r²SCAN run on wurtzite GaN, P(N)-As(N) pair, charge +1, C1 symmetry, local vibrational mode: the 2nd highest of 3, in a phonon gap finished: kinetic energy distribution (KED) fraction for the P atom in the defect = 0.76, squared amplitude of the normalised mass-weighted eigenvector on a Ga atom 2.22 Å from the defect P, larger of 2 such values = 0.15, fraction of the mode's kinetic energy on a Ga atom 2.22 Å from the defect's P atom (smaller fraction of 2 such atoms) = 0.05, angle of the mode eigenvector to the crystallographic c axis at the defect's phosphorus atom = 55 °
optB88-vdW//rev-vdW-DF2 run on the reaction cyclo[C(CH3)(SiI)CHCHCHCH]* → cyclo[C(CH3)(Si)CHCHCHCH]* + I* on Si-terminated HfSi(210) (axes b < c < a) (remark: the same calculation in rev-vdW-DF2 missed its lab check; no saddle, as the path falls straight to the products) finished: peak energy of the proposed reaction pathway with respect to the adsorbed reactant = 0.24 eV
a mean-field microkinetic model on r²SCAN+rVV10//rev-vdW-DF2 (worse than guessing on published processes) run on thermal ALD of Rh on Rh(211) from [RhCl(PF3)2]2, then N2H4, doses: 10 Pa for 2 s then 100 Pa for 10 s, with 5 s purges (remark: this model missed its lab check; every site acts as a step edge in the model; the slab's lower magnetic state isn't used; self-limited growth, with solid Rh2P favoured) finished: net Rh GPC at 300 °C = 1.8 atoms/nm²
optB88-vdW//rev-vdW-DF2 run on Mo(C6H6)2 adsorbed on Mo(321) precovered with 6.6 CO per nm², 1.67 nm² cell (remark: the same calculation in rev-vdW-DF2 missed its lab check on clean surfaces; a bond is so stretched that an adsorbate may be little more than its pieces; an adsorbate's ring lies on the surface, and has nearly left its metal) finished: coverage-induced change in adsorption energy from the clean surface (positive if weaker) = 1.67 eV
r²SCAN+rVV10 on rev-vdW-DF2 geometries run on (0001)-oriented β-Si3N4 functionalized with OH (6.0 nm⁻²) and NH (6.0 nm⁻²), ordered monolayer of the aminosilane C15H33NSi (O-H* + R-SiMe2(NMe2) → O-SiMe2R* + HNMe2, R = undec-10-enyl), coverage 2 molecules nm⁻², 1 per surface cell (remark: not checked against measurements; the uncoated surface has a lower, rebuilt form) finished: average reaction energy per adsorbate (uncoated surface and gas as reference, negative = favourable) = -1.53 eV
HISS run on interstitial H near the interface of pseudomorphic In0.5Ga0.5P on GaAs(001), 5.3 Å into the In0.5Ga0.5P from interface 1, bonded to 1 P at charge +1, bonded to 1 Ga at charge -1 (remark: one site in one model; its depth differs with its charge; the same calculation in HSE06 missed its lab check) finished: Fermi level position above the GaAs VBM where the stable charge state changes between +1 and -1 = 1.08 eV
r²SCAN run on In2S3 monolayer in the α-In2Se3 structural family, at +4% biaxial strain, in a form with sixfold metals and the middle anion off-centre, on the polar form's lattice (remark: not checked against measurements) finished: energy relative to the polar phase = 119.81 meV per 5-atom cell
RPBE//r²SCAN+rVV10 run on Ge(100)-(2×1):OH,H with one OH and one H per dimer and the OH groups aligned along one side of the row, reaction O-H* + Ti(NMe2)4 → O-Ti(NMe2)3* + HNMe2 (first ligand exchange), 1.28 nm² surface cell (remark: r2SCAN+rVV10 missed its lab check on barriers; a lower path may exist) finished: ΔE‡ (from the adsorbed state) = 0.12 eV, saddle-point energy relative to the separated reactants = 0.57 eV, reverse reaction barrier relative to the adsorbed product state = 0.26 eV, maximum uphill energy along the full pathway through desorption, from any state to any later one = 0.57 eV